DFT results

1. uncovered (0001) face of ruthenium, C atom (in CO; bonded to O, and to 3 Ru of the surface) of the adsorbed product of the step Ru(dmbd)(CO)3 → Ru(dmbd)(CO)2* + CO* (dmbd = 2,3-dimethylbutadiene), surface concentration Γ = 0.99 nm⁻²: r2SCAN ΔSCF on r2SCAN+rVV10 geometries (remark: not checked against measurements; the product may have lower forms) core-level C 1s binding-energy shift (relative to C bonded to O and Ru in gaseous Ru(dmbd)(CO)3, after adding the adsorbate-free surface's work function) -2.97 eV, initial-state part of the C 1s shift (relative to C bonded to O and Ru in gaseous Ru(dmbd)(CO)3, after adding the adsorbate-free surface's work function) 0.06 eV, final-state (screening) part of the C 1s shift (relative to C bonded to O and Ru in gaseous Ru(dmbd)(CO)3, after adding the adsorbate-free surface's work function) -3.03 eV
2. amorphous SiO2 with a surface OH density of 4.1 nm⁻², C atom (in C2H6NSi; bonded to 3 H and N) of the adsorbed product of the step O-SiH(NMe2)2* → O-SiH(NMeCH2)* + HNMe2 (earlier: SiH(NMe2)3 binds at O-H and loses NMe2 as HNMe2), surface concentration Γ = 0.69 nm⁻²: r2SCAN ΔSCF on r2SCAN+rVV10 geometries (remark: not checked against measurements; one small patch, and a learned potential made the glass; the surface is metastable, as it has a lower form; the product may have lower forms) core-level C 1s binding-energy shift (relative to C bonded to 3 H and N in gaseous SiH(NMe2)3) 0.28 eV, initial-state part of the C 1s shift (relative to C bonded to 3 H and N in gaseous SiH(NMe2)3) 0.88 eV, final-state (screening) part of the C 1s shift (relative to C bonded to 3 H and N in gaseous SiH(NMe2)3) -0.60 eV
3. Mo(110) slab with a p(2×1) array of O adatoms in threefold-coordinated hollows (½ monolayer), C atom (in C4H9S; bonded to 2 H and 2 C; one of 2 alike) of reacted BuSH (split into C4H9S (on Mo) and H (on Mo)), surface concentration Γ = 0.89 nm⁻²: PBEsol ΔSCF on r2SCAN+rVV10 geometries (remark: not checked against measurements; other products may be lower; the hole is probably overscreened in this small cell) core-level C 1s binding-energy shift (relative to C bonded to 2 H and 2 C in gaseous BuSH, 1.52 and 1.53 Å from its heavy neighbours, after adding the adsorbate-free surface's work function) -0.89 eV
4. clean (0001) face of Al2O3 in the alpha phase, C atom (in C4H12NSi; bonded to 3 H and Si; C-Si 1.84 Å) of the adsorbed product of the step SiMe2(NMe2)2 → SiMe2(NMe2)* + NMe2*, surface concentration Γ = 0.73 nm⁻²: PBEsol ΔSCF on r2SCAN+rVV10 geometries (remark: not checked against measurements; the product may have lower forms) core-level C 1s binding-energy shift (relative to C bonded to 3 H and Si in gaseous SiMe2(NMe2)2) -0.99 eV
5. dimerized Si(100) (2×1) with a monolayer of F, one on each dimer atom, C atom (in C2H6Ga; bonded to 3 H and Ga; one of 2 alike) of reacted GaMe3 (split into C2H6Ga (on Si) and CH3 (on Si)), surface concentration Γ = 0.85 nm⁻²: PBEsol ΔSCF on r2SCAN+rVV10 geometries (remark: not checked against measurements; other products may be lower) core-level C 1s binding-energy shift (relative to C bonded to 3 H and Ga in gaseous GaMe3) -0.30 eV
6. amorphous HfO2 with a surface OH density of 6.7 nm⁻², C atom (bonded to 3 H and C) of intact adsorbed EtI, surface concentration Γ = 0.84 nm⁻²: PBEsol ΔSCF on r2SCAN+rVV10 geometries (remark: not checked against measurements; one small patch, and a learned potential made the glass) core-level C 1s binding-energy shift (relative to C bonded to 3 H and C in gaseous EtI) -1.29 eV
7. amorphous InGaZnO4 with a surface OH density of 6.9 nm⁻², C atom (bonded to 3 H and C) of intact adsorbed EtOH, surface concentration Γ = 0.86 nm⁻²: HSE06 ΔSCF on r2SCAN+rVV10 geometries (remark: not checked against measurements; one small patch, and a learned potential made the glass; the surface is metastable, as it has a lower form) core-level C 1s binding-energy shift (relative to C bonded to 3 H and C in gaseous EtOH) -0.81 eV